Simulation summary

OH-terminated α-cristobalite SiO₂(101) with 4.9 OH nm⁻² as single silanols, reaction O-SiCl3* + H2 → O-SiHCl2* + HCl (co-reactant's ligand exchange; following O-H* + SiCl4 → O-SiCl3* + HCl; the grafted Si is bonded to one O of the surface), 1.63 nm² cell by r²SCAN+rVV10 => slab HOMO energy vs. vacuum before reaction -8.24 eV, E_LUMO of the slab vs. vacuum (before the step) -1.61 eV, change in the slab's outward dipole per supercell on going from the initial surface to the saddle point 0.23 e Å
monoclinic HfO₂(-111) hydroxylated to 2.3 terminal OH/nm² and 2.3 bridging OH/nm², reaction O-H* + ZnCl2 → O-ZnCl* + HCl (first ligand exchange), 1.31 nm² cell by r²SCAN+rVV10 => E_HOMO (slab, vs. vacuum, after reaction, any gas product removed) -6.56 eV, position of the reacted slab's lowest empty electronic state relative to E_vac after release of any product gas -2.30 eV, μ_after − μ_before for the surface in this step (per cell, outward component, without any gaseous product) -0.09 e Å
Ge(100)(2×1) with two H atoms per dimer (one on each Ge), etch step (*Ge)2(*GeH)GeBr + H2O(g) → (*Ge)2GeBr(OH) + *GeH2 (H2O breaking the Ge-Ge dimer bond), 1.28 nm² cell by r²SCAN+rVV10 (remark: its k-points omit Γ, so the gap may be too wide) => slab HOMO energy vs. vacuum before the reaction step -5.21 eV, energy of the lowest unoccupied state of the initial slab, referenced to vacuum -3.82 eV
β-Si₃N₄(0001) slab with 6.0 NH₂ and 6.0 NH surface sites per nm², reaction N-TaCl4* + N2H4 → N-TaCl3(NHNH2)* + HCl (co-reactant's ligand exchange; following N-H* + TaCl5 → N-TaCl4* + HCl; the grafted Ta is bonded to one N of the surface; one surface proton has also moved), 1.50 nm² cell by r²SCAN+rVV10 => slab HOMO energy vs. vacuum before reaction -5.93 eV, E_LUMO of the slab vs. vacuum (before the step) -3.45 eV
Si(100)(2×1) with two H atoms per dimer (one on each Si), etch step (*Si)2(*SiH)CH + F2(g) → (*Si)(*SiH)CHF + *SiF (F2 breaking the C-Si back bond; C in place of the reacting Si atom), 1.18 nm² cell by r²SCAN+rVV10 (remark: its k-points omit Γ, so the gap may be too wide) => slab HOMO energy vs. vacuum before the reaction step -5.20 eV, energy of the lowest unoccupied state of the initial slab, referenced to vacuum -3.56 eV, highest occupied eigenvalue of the reacted slab, referenced to the vacuum level, with no gas-phase products present -5.48 eV, bottom of the slab's unoccupied states relative to vacuum at the end of the step, with any evolved gas removed -3.65 eV
Si0.5Ge0.5(100)-(2×1), with one H on each dimer atom, etch step (*Ge)2(*SiH)Ge• + SF4(g) → (*Ge)2(*SiH)GeF + SF3(g) (the dangling bond taking F from SF4), 1.22 nm² cell by r²SCAN+rVV10 (remark: a structure isn't fully relaxed; its k-points omit Γ, so the gap may be too wide; one random arrangement of the alloy) => highest occupied eigenvalue of the reacted slab, referenced to the vacuum level, with no gas-phase products present -5.38 eV, bottom of the slab's unoccupied states relative to vacuum at the end of the step, with any evolved gas removed -3.73 eV
hydroxylated Al₂O₃(0001) of the α phase, with 15.3 bridging OH groups per nm², reaction O-H* + NbF5 → O-NbF4* + HF (first ligand exchange), 1.37 nm² cell by r²SCAN+rVV10 => E_HOMO (slab, vs. vacuum, after reaction, any gas product removed) -6.87 eV, position of the reacted slab's lowest empty electronic state relative to E_vac after release of any product gas -2.68 eV, μ_after − μ_before for the surface in this step (per cell, outward component, without any gaseous product) -0.98 e Å